Computed values

According to HSE06, H interstitial near the a-SiO2/β-Ga2O3(-201) interface (5.2 Å into the β-Ga2O3 from interface 2, bonded to 1 O at charge +1, bonded to 2 Ga at charge -1) (remark: one site in one model; one charge is only metastable; the H stays a proton, with its electrons on the stack's own atoms; its depth differs with its charge; this method missed its lab check) has an ε(+1/0) − E_VBM(β-Ga2O3) of 4.70 eV, a transition level below conduction band of β-Ga2O3 (+1/0) of -0.51 eV, a (+1/0) charge transition level above the VBM of amorphous SiO2 of 5.10 eV and an E_CBM(a-SiO2) − ε(+1/0) of 2.37 eV.

According to rev-vdW-DF2, an ordered monolayer of the carboxylic acid C19H38O2 (R-COOH → RCOO* + ½ H2, R = octadecyl) on bare TiN(100) (4.48 molecules per nm², 2 per cell) has a number of tail bonds in the gauche conformation of 0 per cell, a mean number of surface anchoring bonds of 2 per molecule and an average O–Ti bond length (molecule–surface) of 2.07 Å.

According to rev-vdW-DF2, the band of the Ga-O stretch of OH bonded to Ga (the higher in wavenumber of 2 such; one mode per cell) at the reacting site before the step O-H* + SiMe3(NMe2) → O-SiMe3* + HNMe2 on a-InGaZnO4 terminated by OH at an areal density of 6.9 nm⁻² (lateral cell size 1.2 nm²) (remark: such values missed their lab check in r2SCAN+rVV10; one small patch, and a learned potential made the glass) has a wave number (harmonic) of 641 cm-1.

According to rev-vdW-DF2, Mo((CH3)3CN)2Cl2(ads) → Mo((CH3)3CN)2Cl(ads) + Cl(ads) on the Mo(110) surface precovered with 11.4 Si atoms per nm² (simulation cell of 1.75 nm² in the surface plane) (remark: this method missed its lab check on clean surfaces' barriers; the surface itself rearranges; the clean surface's value is doubtful) has a transition-state destabilisation relative to the clean surface, both energies referenced to the gas (positive = less stable) of 3.19 eV.

At the transition-state theory with Eckart tunneling on PBE0-D3(BJ)//ωB97X-D3(BJ) level, the gas-phase insertion Ti(N(CH3)2)2Cl2 + SiCl2 → Ti(N(CH3)2)2(SiCl3)Cl (remark: the same calculation in ωB97M-V missed its lab check on rates; overstated, as the saddle lies below the reactants; may be far slower at low pressure) shows a log₁₀[k_∞(100 °C)/(cm³ molec⁻¹ s⁻¹)] of -9.8, a log₁₀[k_∞(200 °C)/(cm³ molec⁻¹ s⁻¹)] of -10.7, a log₁₀[k_∞(300 °C)/(cm³ molec⁻¹ s⁻¹)] of -11.6 and a log₁₀[k_∞(400 °C)/(cm³ molec⁻¹ s⁻¹)] of -12.2.

According to r2SCAN with a full core hole, an O atom (neighbours In at 2.03 Å (which has 6 O), In at 2.07 Å (6 O), In at 2.13 Å (6 O)) in amorphous In-Zn oxide (In:Zn = 2:1) (defect-free, quenched sample 1, 1 eV broadening, energy scale calibrated to ZnO's measured peak) (remark: such values missed their lab check; a learned potential made the glass) has an oxygen K-edge XAS onset (0.25 Mb cross-section threshold) of 531.27 eV, an O K-edge XAS centroid (528–548 eV) of 538.72 eV, a position of the 1st of 3 absorption peaks at the O K edge of 533.3 eV, an O K-edge absorption peak energy (2nd of 3 peaks) of 538.7 eV and a photon energy at the 3rd of 3 O K-edge absorption maxima of 541.3 eV.

At the r2SCAN+rVV10 level, a gain peak (mostly the antisymmetric C-H stretch of CH3 bonded to Si; the lower in wavenumber of 2 such) in the infrared difference spectrum (after less before, reacting groups only, field normal to the surface, 20 cm-1 line width) of the step SiMe3(NMe2) → SiMe3* + NMe2* on clean Cu(100) (lateral cell size 1.0 nm²) (remark: not checked against measurements; the product may have lower forms) shows a height-matched single-line IR intensity gained per simulation cell of 10 km/mol.

According to PBE0-D3(BJ)//ωB97X-D3(BJ), the gas-phase protonolysis CrO2Cl2 + (CH3)2NNH2 → CrO2(CH3N(CH3)NH)Cl + HCl (remark: the same calculation in ωB97M-V missed its lab check on activation energies; part of the path wasn't followed, so the barrier may be higher) has an enthalpy of the singlet transition state relative to the separated reactants at 298 K of 13.3 kJ/mol.

According to r2SCAN+rVV10, rock-salt ZnO co-doped with 4.17 at.% Na and 4.17 at.% In (cation basis) (relaxed lattice parameters and positions (zero stress), one Zn44Na2In2O48 SQS, no configurational averaging) has an effective coordination number around Zn of 5.9, a mean bond length around Zn of 2.129 Å, an effective coordination number around In of 6.0, a mean bond length around In of 2.160 Å, an effective coordination number around Na of 6.0 and a mean bond length around Na of 2.269 Å.

At the r2SCAN level, B on C's site next to a vacancy of Si in 4H-SiC (space group P63mc) (on the hexagonal site of Si and the quasi-cubic site of C, net spin 2 μB at charge -1 and 1 μB at charge -2) (remark: the same atoms are lower as another defect; this method missed its lab check) shows a (2-/-) double acceptor level above the valence band of 1.98 eV and a (2-/-) double acceptor level below the conduction band of 0.63 eV.

At the r2SCAN+rVV10 level, an α-In2Se3-type monolayer of AlGaSe3 (Se-Al-Se-Ga-Se from the bottom) (the polar form is the one with its fourfold metal below, uniform polarization reversal at fixed lattice, starting with the fourfold metal below and sixfold above, s is the path length over all atoms) (remark: not checked against measurements) shows a middle anion height relative to the mean metal height, up positive, at s = 4.47 Å of -0.39 Å.

At the PBEsol level, SnAg3 (space group Pmmn) (Strukturbericht D0_a, b < c < a setting, shearing along [100] on (010), other stresses held at zero) (remark: the same calculation in r2SCAN missed its lab check) shows an ideal shear strength τ_max (first peak of true stress vs. strain) of 2.74 GPa.

At the rev-vdW-DF2 level, the band of the antisymmetric deformation of CH3 bonded to C (mixed with the scissor of CH2 bonded to two C; 2 modes per cell) at the reacting site after the step O-H* + O-Si(nPr)Cl2* → (O)2Si(nPr)Cl* + HCl (earlier: Si(nPr)Cl3 binds at O-H and loses Cl as HCl) on amorphous SiO2 with 4.1 OH per nm² (1.5 nm² cell) (remark: such values missed their lab check in r2SCAN+rVV10; one small patch, and a learned potential made the glass; the product may have lower forms) shows an ω_harm (intensity-weighted mean) of 1446 cm-1.

According to PBEsol, H at the O position (H_O) in sapphire (Al2O3) (off-site H (H_i-vacancy-like), q = -2, total spin moment 1 μ_B) has an interatomic distance from H to its 2nd nearest O among the neighbours of H and of its original site of 2.20 Å, a H–O bond-stretching force constant k (2nd closest O among the neighbours of H and of its original site) of 2.9 eV/Å², a H–O distance for the 3rd nearest O atom among the neighbors of H and of its initial site of 2.30 Å, a longitudinal spring constant between hydrogen and its 3rd nearest oxygen atom among the neighbors of its relaxed and initial positions of 1.9 eV/Å², a H–Al distance for the 3rd nearest Al atom among the neighbors of H and of its initial site of 2.47 Å and a longitudinal spring constant between hydrogen and its 3rd nearest aluminum atom among the neighbors of its relaxed and initial positions of 0.1 eV/Å².

According to r2SCAN on PBEsol geometries, Ta36Ti24N40 as a non-crystalline solid (quenched from the melt) (remark: one sample is partly crystalline; a learned potential made the glass) has a density of states at the Fermi energy N(E_F) of 0.42 states/(eV atom).

According to r2SCAN+rVV10, a C atom (bonded to 3 H and C; one of 4 alike) of intact adsorbed SiH3(NiPr2) on fluorinated monoclinic HfO2(-111), with 18.3 F per nm² (coverage 0.76 per nm²) (remark: the surface is metastable, as it has a lower form; a bond of the surface opens) has a min. C-H bond distance of 1.09 Å, a longest C-H bond distance of 1.10 Å, a C–C bond length of 1.53 Å and a height h above the top non-H atom of the adsorbate-free slab of 2.1 Å.